Pd3BrCl5 (P1); r2SCAN+rVV10; ρ_calc: 4.57 g cm⁻³; ΔE vs. competing phases: 29 meV/atom; cohesive energy (E_coh): 3.01 eV atom⁻¹